DFT results

Task: estimate the PBE+U result for SrFe₄O₇ in C2/c.
Answer: volume 15.4 Å³ per atom